| formula | theory | remark | thermopower at 300 K [μV/K] |
|---|---|---|---|
| amorphous Mo72Ti16Si12 (at.%) | r2SCAN meta-GGA | a learned potential made the glass; not converged | 0.4 |